DFT results

compound	case	functional	remark	shortest relaxed distance from the inserted O to a Zr [Å]	distance from the added O to the nearest O (after relaxation) [Å]	shortest relaxed distance from the inserted O to a Hf [Å]
ferroelectric o-phase (Pca21) Hf0.5Zr0.5O2 (001) layer between two grounded W (110) contacts	8 cation planes, ordered alloy, bcc W in-plane strained to the film, abrupt interfaces and one domain, polarization from a cubic fluorite reference pointing toward the top interface, single O atom inserted between cation planes 3 and 4 from the bottom, one per 79 Å², neutral	r2SCAN+rVV10	not checked against measurements	2.14	1.46	2.09